Calculated properties

Crystal & Theory & Remark & Result \\
\hline
β-Ga$_{2}$O$_{3}$ (100) contacted by V$_{2}$Ga$_{5}$ & r2SCAN with HSE06 band edges & this method failed its lab check & Schottky barrier height for electrons 0.27 eV; Schottky barrier height for holes 3.92 eV \\
Fd-3m LaMg2(100) on R-3m NaTmS2(10-14) & r2SCAN+rVV10 & - & shortest interfacial contact distance 2.77 angstrom; interfacial dipole shift 0.02 eV \\
tetragonal NdSF (001) on top of rhombohedral RbNdSe$_{2}$ (10-11) & r2SCAN+rVV10 & - & W$_{sep}$ 0.26 J/m²; shortest interfacial contact distance 3.13 angstrom; interfacial dipole shift 1.63 eV \\
Mg2La on GaN(000-1) & r2SCAN with HSE06 band edges & this method failed its lab check & Schottky barrier height for electrons 0.35 eV; Schottky barrier height for holes 2.80 eV \\
Im-3m Mo(111) on C2/c CaGa4O7(20-1) & r2SCAN+rVV10 with HSE06 band edges & this method failed a lab check: a barrier's change between two metals on one substrate & Schottky barrier height for electrons 0.71 eV; Schottky barrier height for holes 3.78 eV \\
In0.1875Ga0.8125N/Al0.75Ga0.25N on GaN(0001) & HSE06 + SOC & - & conduction band offset of Al$_{0.75}$Ga$_{0.25}$N with respect to In$_{0.1875}$Ga$_{0.8125}$N 1.450 eV; calculated E$_{g}$(In$_{0.1875}$Ga$_{0.8125}$N) 2.385 eV; calculated E$_{g}$(Al$_{0.75}$Ga$_{0.25}$N) 4.544 eV \\
a-ZrO$_{2}$ with a largely disordered Cr$_{3}$Zr overlayer & r²SCAN & a learned potential made the glass; this method failed its lab check & Φ$_{m}$,eff 3.618 eV \\
R3m KNO3(11-20) on Fm-3m Na2Se(111) & r2SCAN+rVV10 with HSE06 band edges & - & valence band offset of KNO$_{3}$ with respect to Na$_{2}$Se -3.12 eV; conduction band offset of KNO$_{3}$ with respect to Na$_{2}$Se -1.02 eV \\
cubic Bi$_{2}$Ir$_{2}$O$_{7}$ (100) contact to SiO$_{2}$ (001) [P4$_{1}$2$_{1}$2] & r2SCAN+rVV10 with HSE06 band edges & this method failed a lab check: a barrier's change between two metals on one substrate & Schottky barrier height for electrons 3.17 eV; Schottky barrier height for holes 4.39 eV \\
a-Al$_{2}$O$_{3}$ with a CaTa overlayer & r2SCAN with HSE06 band edges & a learned potential made the glass; doubtful & Schottky barrier height for holes 5.122 eV \\
GaN (0001) contacted by PdH & r2SCAN with HSE06 band edges & this method failed its lab check & Schottky barrier height for electrons 1.70 eV; Schottky barrier height for holes 1.45 eV \\
Ca(001) on LiF(001) (rock salt structure) & r2SCAN+rVV10 & this method failed a lab check: a work of adhesion's change between two substrates & W$_{sep}$ 0.15 J/m²; work of adhesion (capped at twice the metal surface energy) 0.15 J/m²; equilibrium contact angle 136 deg \\